Simulation summary

PBEsol against the same mixture relaxed again gives Co3Si5P (space group P-3m1) (compare: mixture) an E(compound) − E(competing-phase mixture) in PBEsol of 36 meV/atom.